Pb3CdS2Se2 in R3m, -2.25% biaxial strain in the (11-20) plane, other dimensions held by GGA-PBEsol -> strain energy per atom 12.18 meV per atom, ⟨σ_∥⟩ (tension positive) -3.485 GPa
F6PtSr in No. 225, +4.5% biaxial strain in the (001) plane, other dimensions held by GGA-PBEsol -> strain energy per atom 27.75 meV per atom, ⟨σ_∥⟩ (tension positive) 4.308 GPa
CuAg5Sn2 in Pm, -0.5% uniaxial strain along [001] by PET-OMat-S (machine-learned potential) -> strain energy per atom 0.037 meV per atom, axial stress under uniaxial loading (tensile positive) -0.154 GPa
Bi3Co2La9Ni in No. 164, +2.4% uniaxial strain along [1-100] by GGA-PBEsol -> strain energy per atom 2.758 meV per atom, axial stress under uniaxial loading (tensile positive) 1.156 GPa
La2LuO9Y3 in No. 156, -1.2% uniaxial strain along [0001] by GGA-PBEsol -> strain energy per atom 0.785 meV per atom, axial stress under uniaxial loading (tensile positive) -1.325 GPa
CsF6GaHg in No. 149, +4.5% shear strain between [11-20] and [1-100] by GGA-PBEsol -> strain energy per atom 0.893 meV per atom, shear stress σ_s 0.380 GPa
O6SrTa2 in No. 162, +2.4% biaxial strain in the (10-10) plane, other dimensions held by MACE-MPA-0+D3(BJ) (machine-learned potential) -> strain energy per atom 11.58 meV per atom, ⟨σ_∥⟩ (tension positive) 4.998 GPa
B2Ce3N3Ni2 in No. 139, +0.5% biaxial strain in the (001) plane by PET-OMat-S (machine-learned potential) -> strain energy per atom 0.562 meV per atom, ⟨σ_∥⟩ (tension positive) 1.383 GPa
Cu2HfSSe2 in No. 12, +2.4% uniaxial strain along [010], other dimensions held by BEEF-vdW -> strain energy per atom 3.659 meV per atom, axial stress under uniaxial loading (tensile positive) 2.400 GPa
ilmenite O3SnZn, +1.5% shear strain between [11-20] and [0001] by PET-OMat-S (machine-learned potential) -> strain energy per atom 0.159 meV per atom, shear stress σ_s 0.280 GPa
C3H6N8 in No. 2, -1% biaxial strain in the (001) plane by PET-OMat-S+D3(BJ) (machine-learned potential) -> strain energy per atom 0.284 meV per atom, ⟨σ_∥⟩ (tension positive) -0.554 GPa
Al2Ga2N5Sc in No. 119, +1% biaxial strain in the (001) plane by MACE-MPA-0+D3(BJ) (machine-learned potential) -> strain energy per atom 1.314 meV per atom, ⟨σ_∥⟩ (tension positive) 1.786 GPa
LaNaO6Ti2 in No. 123, +1.6% uniaxial strain along [110], other dimensions held by GGA-PBEsol -> strain energy per atom 2.862 meV per atom, axial stress under uniaxial loading (tensile positive) 4.971 GPa
Sc4SeTe2 in No. 166, -0.5% biaxial strain in the (11-20) plane by PET-OMat-S (machine-learned potential) -> strain energy per atom 0.465 meV per atom, ⟨σ_∥⟩ (tension positive) -0.610 GPa
Cd4ZnS5 in I-4m2, -2.4% biaxial strain in the (001) plane, other dimensions held by PET-MAD-S 1.6 (machine-learned potential) -> strain energy per atom 11.74 meV per atom, ⟨σ_∥⟩ (tension positive) -3.414 GPa
In2Sn7 in No. 162, +0.5% biaxial strain in the (0001) plane by PET-OMAD-S (machine-learned potential) -> strain energy per atom 0.248 meV per atom, ⟨σ_∥⟩ (tension positive) 0.302 GPa
MnNa2Se4Sn in No. 82, +1.2% uniaxial strain along [001] by PET-OMat-S (machine-learned potential) (remark: doubtful: it relaxed to a cell whose proportions differ from the given one's by over 8%) -> strain energy per atom 0.060 meV per atom, axial stress under uniaxial loading (tensile positive) 0.056 GPa
Na5NpO6 in No. 12, +2.25% biaxial strain in the (100) plane, other dimensions held by PBEsol+D3(BJ)+SOC -> strain energy per atom 5.681 meV per atom, ⟨σ_∥⟩ (tension positive) 3.138 GPa
As3B2Ga2Sb in No. 156, -2% biaxial strain in the (10-10) plane by PET-MAD-S 1.6 (machine-learned potential) -> strain energy per atom 9.091 meV per atom, ⟨σ_∥⟩ (tension positive) -3.990 GPa
tetragonal P2Zn3, +1.2% uniaxial strain along [001] by GGA-PBEsol -> strain energy per atom 0.562 meV per atom, axial stress under uniaxial loading (tensile positive) 1.070 GPa
WMo in Cmm2, +3% biaxial strain in the (001) plane by PET-OMat-S (machine-learned potential) -> strain energy per atom 38.19 meV per atom, ⟨σ_∥⟩ (tension positive) 12.08 GPa
In3Ga5Sb5As3 in Pmm2, +1.5% biaxial strain in the (100) plane, other dimensions held by GGA-PBEsol -> strain energy per atom 4.736 meV per atom, ⟨σ_∥⟩ (tension positive) 1.762 GPa
NbRu2Al in P4/mmm, -1.5% biaxial strain in the (100) plane, other dimensions held by MACE-MPA-0 (machine-learned potential) -> strain energy per atom 13.54 meV per atom, ⟨σ_∥⟩ (tension positive) -10.06 GPa
B20 CrGe in No. 198, +1.5% uniaxial strain along [111], other dimensions held by r²SCAN (remark: doubtful) -> strain energy per atom 1.980 meV per atom, axial stress under uniaxial loading (tensile positive) 3.440 GPa
AlAu2Zr in No. 194, -0.8% biaxial strain in the (0001) plane by EAM (force field) -> strain energy per atom 1.039 meV per atom, ⟨σ_∥⟩ (tension positive) -1.022 GPa
Al2Ga5Sb7 in No. 119, -2.4% uniaxial strain along [001] by PET-MAD-S 1.6+D3(BJ) (machine-learned potential) -> strain energy per atom 2.589 meV per atom, axial stress under uniaxial loading (tensile positive) -1.178 GPa
Cr2Mn3V in No. 123, +2.25% shear strain between [001] and [110] by MACE-MPA-0 (machine-learned potential) -> strain energy per atom 1.532 meV per atom, shear stress σ_s 1.853 GPa
BiNaS2 in No. 141, +0.5% uniaxial strain along [110] by MACE-MPA-0 (machine-learned potential) -> strain energy per atom 0.129 meV per atom, axial stress under uniaxial loading (tensile positive) 0.343 GPa
Pb2SSe in No. 123, +3% shear strain between [001] and [110] by r²SCAN -> strain energy per atom 1.503 meV per atom, shear stress σ_s 0.572 GPa
SrV2MoO8 in C2/m, -0.75% biaxial strain in the (010) plane by MACE-MPA-0 (machine-learned potential) -> strain energy per atom 0.571 meV per atom, ⟨σ_∥⟩ (tension positive) -0.769 GPa
β-SSn, +3% biaxial strain in the (001) plane by PET-OMAD-S (machine-learned potential) -> strain energy per atom 7.750 meV per atom, ⟨σ_∥⟩ (tension positive) 1.719 GPa
La4NiO8 in No. 65, +3% shear strain between [010] and [001] by PET-OMAD-S (machine-learned potential) -> strain energy per atom -0.878 meV per atom, shear stress σ_s 1.459 GPa